Simulation summary

Calculations on a neutral Al vacancy in Ti4GaAlN2 in P-6m2 (32-atom cell, from the pure elements) with r2SCAN yield a formation energy of 3.28 eV.